Simulation summary

We ran r²SCAN+rVV10//rev-vdW-DF2 on the sublimation Al2(C7H17N2O)2(Me)4(s) → Al2(C7H17N2O)2(Me)4(g) (C7H17N2O has SMILES CN(C)CC([O-])CN(C)C) (molecular crystal, space group P-1, 1 formula unit per primitive cell, hypothetical structure derived from the In analogue, idealized ordered version of a disordered crystal) (remark: the same calculation in rev-vdW-DF2 missed its lab check on differences between like compounds) and found that its molar enthalpy of sublimation at T = 298 K is 135.7 kJ mol⁻¹.